We ran r2SCAN on Rb2K6Hg3O (space group C2/m) and found that its formation energy is -0.36 eV/atom.

When the strontium plutonium nitride SrPuN2 (space group P6_3/mmc, no. 194) is calculated with r2SCAN, the formation energy is -1.32 eV/atom.